{"formula": "In4Al2P3As3", "sg": "R3, no. 146", "xc": "PBE0", "calculated band gap Eg [eV]": 1.97}
{"formula": "MgLaCu2Al", "sg": "I-4m2, no. 119", "xc": "r²SCAN+SOC", "volume per atom [Å³/atom]": 19.8}
{"formula": "BaAg5Zn2", "sg": "Immm", "case": "(010) surface, 7.6 Å film", "xc": "r²SCAN", "mean nearest-neighbour (NN) spacing [Å]": 2.696, "film thickness t from the outermost nuclear positions [Å]": 6.101, "minimum interatomic distance [Å]": 2.583}
{"formula": "Ta4Nb4CN3", "sg": "P3m1, no. 156", "xc": "r²SCAN", "a-axis lattice constant [Å]": 3.113, "lattice constant c [Å]": 19.50}
{"formula": "InB4N4P", "sg": "R3m, no. 160", "case": "substitutional As on the P site (As(P)), 14.3% As-doped", "xc": "r²SCAN", "density of states within about 0.4 eV of the Fermi energy [states/eV per atom]": 0.126}
{"formula": "Co2AlSi2", "sg": "P-3m1, no. 164", "case": "substitutional Au on the Co site (Au(Co)), sublattice concentration 1/12", "xc": "OFR2", "remark": "doubtful: it includes the strain energy of another functional's geometry", "substitution energy [eV]": 1.94}
{"formula": "Mg2SnSiN4", "sg": "I-42m, no. 121", "case": "substitutional In on the Si site (In(Si)), sublattice concentration 1/5", "xc": "r²SCAN", "a-axis lattice constant [Å]": 4.548, "lattice constant c [Å]": 9.660, "mean dopant–neighbour distance over the 4 closest atoms [Å]": 2.132, "relative change in mean atomic volume [%]": 3.530}
{"formula": "Cu3Nb2O8", "sg": "P-1, no. 2", "case": "substitutional W on the Nb site (W(Nb)), sublattice concentration 1/4", "xc": "r²SCAN", "remark": "not the ground state", "a-axis lattice constant [Å]": 5.191, "b [Å]": 5.479, "lattice constant c [Å]": 5.991, "mean dopant–neighbour distance over the 6 closest atoms [Å]": 1.951, "relative change in mean atomic volume [%]": -0.394}
{"formula": "rock-salt ZrC", "case": "substitutional Sb on the Zr site (Sb(Zr)), sublattice concentration 1/16", "xc": "GGA-PBEsol", "substitution energy [eV]": 6.32}
{"formula": "Ba3Nb4O12", "sg": "Im-3m, no. 229", "case": "substitutional Sr on the Ba site (Sr(Ba)), sublattice concentration 1/6", "xc": "BEEF-vdW", "remark": "doubtful", "density of states within about 0.4 eV of the Fermi energy [states/eV per atom]": 0.184}
{"formula": "Ta7VC8", "sg": "P-1, no. 2", "case": "substitutional N on the C site (N(C)) (site 4 of 4), sublattice concentration 1/16", "xc": "N12", "density of states within about 0.4 eV of the Fermi energy [states/eV per atom]": 0.344}
{"formula": "antiferrodistortive SrTiO3", "case": "substitutional Re on the Ti site (Re(Ti)), sublattice concentration 1/8", "xc": "TM", "remark": "doubtful: it includes the strain energy of another functional's geometry", "substitution energy [eV]": 5.83}
{"formula": "L12 Fe3Ga", "sg": "Pm-3m", "case": "(311) surface, 6.5 Å film", "xc": "HSE", "calculated band gap Eg [eV]": 0.00}
{"formula": "Sn3PtS4Se4", "sg": "P3m1, no. 156", "case": "substitutional Al on the Sn site (Al(Sn)) (site 1 of 3), sublattice concentration 1/9", "xc": "HSE", "remark": "doubtful: it includes the strain energy of another functional's geometry", "substitution energy [eV]": -0.47}
{"formula": "KTlO", "sg": "C2/m, no. 12", "case": "(010) slab, t_film = 5.4 Å", "xc": "HSE", "mean nearest-neighbour (NN) spacing [Å]": 2.331, "film thickness t from the outermost nuclear positions [Å]": 3.809, "minimum interatomic distance [Å]": 2.169}
{"formula": "RuNi5", "sg": "Pmmn, no. 59", "case": "(001) slab, t_film = 10.0 Å", "xc": "GGA-PBEsol", "calculated band gap Eg [eV]": 0.00}